With PBEsol+DMFT, we obtain for LiNi2P2 in Fmmm a calculated band gap of 0.0 eV.

Calculations on Ti4AsInN2 in P-6m2, No. 187 with LDA yield a calculated band gap of 0.0 eV.

Calculations on ordered GaP0.25As0.25Sb0.5 in Pmm2, No. 25 (uniaxial strain ∥ [010]: +1.5%) with HSE06 yield a calculated band gap of 0.6 eV.

Calculations on Al3MoY2 in R-3m, No. 166 with HSE06 yield a calculated band gap of 0.0 eV.